DFT (LDA) gives Mg6In8Ga (R-3) a N(E) within ~0.4 eV of E$_F$ of 0.417 states/eV per atom.
HSE03 predicts that the (100) surface of Cs2SrPb2Se4 (C2/m) (8.3 Å film) has a calculated bandgap energy of 2.0 eV.
hybrid DFT (HSE06) gives a neutral platinum vacancy defect (site 3 of 3) in La$_4$Pt$_3$Zn (Pmm2) (calculated in a cell of 32 atoms) a N(E) within ~0.4 eV of E$_F$ of 0.693 states/eV per atom.
DFT-PBEsol gives the (10-10) surface of Ir5Co (P-62m) (4.0 Å film) (remark: not the ground state) an average nearest-neighbor distance of 2.445 Å, a slab thickness d between the centres of the outermost atoms of 2.471 Å and a min. internuclear distance of 2.439 Å.
hybrid DFT (HSE06) predicts that the (010) facet of SnSi$_3$CGe$_3$ (Amm2) (d$_{slab}$ = 12.3 Å) has a calculated bandgap energy of 0.0 eV.
hybrid DFT (HSE06) gives the (100) facet of Pt$_3$Au$_2$Cu$_4$ (C2/m) (d$_{slab}$ = 12.0 Å) (remark: doubtful: it includes the strain energy of another functional's geometry) a surface formation energy of 1.6 J/m².
BEEF-vdW predicts that neutral antisite platinum on the palladium sublattice in ScPtPd$_2$ (P4/mmm) (vs. pure elements, 32 atoms/cell) (remark: doubtful: it includes the strain energy of another functional's geometry) has a formation enthalpy of -0.2 eV.
r2SCAN+rVV10 gives Mn3Co2IrSi6 (C2/m) a calculated bandgap energy of 0.0 eV.
MACE-MPA-0 (machine-learned potential) predicts that Cu$_2$HgSiS$_4$ (I$\bar{4}$2m) (remark: without LO-TO splitting) has a highest phonon wavenumber at q = 0 (without LO–TO splitting) of 460 1/cm.
hybrid DFT (HSE06) gives the (110) facet of Y$_3$Zn$_2$Ga (P4/mmm) (d$_{slab}$ = 9.9 Å) a calculated bandgap energy of 0.0 eV.
DFT (r2SCAN) predicts that Sc$_2$In$_2$S (R$\bar{3}$m) has a volume per atom of 23 Å³/atom.
rVV10 predicts that ScRh$_3$ (Pm$\bar{3}$m) has a N(E) within ~0.2 eV of E$_F$ of 0.899 states/eV per atom and a ⟨v$_F$⟩ of 4.072 10⁵ m/s.
DFT (LDA) predicts that K2NaCrF6 (Fm-3m) has a calculated widest band gap in the vicinity of the Fermi level of 2.059 eV and a calculated occupied-unoccupied gap of 2.059 eV.
DFT (LDA) predicts that a neutral platinum vacancy defect (10-fold site) in YPt$_5$As (P4/mmm) (vs. pure elements, 28 atoms/cell) has a formation enthalpy of 1.3 eV.
DFT-PBEsol predicts that Cs$_2$Br$_2$ClF$_3$ (P3m1) has an alloy formation enthalpy from the P63/mmc parent compounds CsBrF$_2$ and CsBrCl$_2$ of 5.948 meV/atom.
mBEEF gives WMoS$_2$Te$_2$ (R3m) a calculated widest band gap in the vicinity of the Fermi level of 0.378 eV and a calculated occupied-unoccupied gap of 0.378 eV.
BEEF-vdW predicts that Ti$_2$CoNi$_2$Si$_4$ (P3m1) (remark: doubtful: it includes the strain energy of another functional's geometry) has a formation energy per atom of -0.5 eV atom⁻¹.
DFT (r2SCAN) predicts that the (110) surface of Zr4CoAg (P4/mmm) (6.8 Å film) (remark: doubtful: it includes the strain energy of another functional's geometry) has a surface formation energy of 1.8 J/m².
PBEsol+DMFT gives platinum on the cobalt site (site 1 of 2) in Co$_2$Si (Pnma) (substituted fraction x = 1/16) a maximum dynamically screened moment of a d shell in the paramagnetic state of 0.320 Bohr magnetons and a largest instantaneous d-shell magnetic moment of 1.419 Bohr magnetons.
DFT (r2SCAN) predicts that neutral antisite palladium on the gold sublattice (site 2 of 5) in VPd$_3$Au$_{12}$ (P4/mmm) (calculated in a cell of 32 atoms) has a spin polarization P close to the Fermi level of 21.54 %, a net spin magnetic moment per cell of 5.663 Bohr magnetons and a max. atomic spin moment m$_s$ of 2.607 Bohr magnetons.
hybrid DFT (HSE06) gives indium on the silicon site in hexagonal Ti$_5$Si$_3$ (substituted fraction x = 1/12) a N(E) within ~0.4 eV of E$_F$ of 0.424 states/eV per atom.
SevenNet-0 (machine-learned potential) gives YScAl2O6 (Pmn21) a B$_0$ of 198 GPa.
DFT (r2SCAN) predicts that thortveitite-type Lu$_2$Si$_2$O$_7$ has a B$_0$ of 158 GPa.
DFT (r2SCAN) predicts that gallium on the germanium site (8-fold site) in Sr$_5$Ge$_3$ (I4/mcm) (substituted fraction x = 1/12) has a substitution energy of 1.0 eV.
r2SCAN+rVV10 predicts that Rh$_{14}$SiGe (Fmm2) (remark: doubtful: it includes the strain energy of another functional's geometry) has an alloy formation enthalpy from the Pmm2 parent compounds Rh$_7$Ge and Rh$_7$Si of -0.498 meV/atom.
DFT-PBEsol predicts that carbon on the nitrogen site in Hf$_4$InGaN$_2$ (P$\bar{6}$m2) (substituted fraction x = 1/8) has a N(E) within ~0.4 eV of E$_F$ of 0.326 states/eV per atom.
DFT (r2SCAN) predicts that the (110) surface of Ti2NbIn (Fm-3m) (6.9 Å film) has a surface formation energy of 1.9 J/m².
hybrid DFT (HSE06) gives a neutral As vacancy (site 8 of 8) in InGa7As8 (Pm) (32-atom cell) a calculated occupied-unoccupied gap of 0.000 eV.
DFT-PBEsol predicts that the (0001) facet of Ta$_3$S$_4$ (P6$_3$/m) (d$_{slab}$ = 6.6 Å) has a N(E) within ~0.2 eV of E$_F$ of 0.463 states/eV per atom.
hybrid DFT (HSE06) gives the (110) facet of Ti$_2$MnIn (P4/mmm) (d$_{slab}$ = 6.4 Å) a calculated bandgap energy of 0.0 eV.
PBEsol+DMFT gives CoPd$_3$Se$_6$ (R$\bar{3}$) a maximum dynamically screened moment of a d shell in the paramagnetic state of 0.164 Bohr magnetons, a largest instantaneous d-shell magnetic moment of 1.392 Bohr magnetons and a quasiparticle mass enhancement of 1.138.
DFT (r2SCAN) gives neutral antisite silver on the arsenic sublattice (site 1 of 2) in Ba$_8$AgAs$_5$ (I$\bar{4}$) (calculated in a cell of 28 atoms) (remark: doubtful: the moment doesn't fit the electron count, so bands are partly filled on this k-mesh) a net spin magnetic moment per cell of 1 Bohr magnetons and a max. atomic spin moment m$_s$ of 0.102 Bohr magnetons.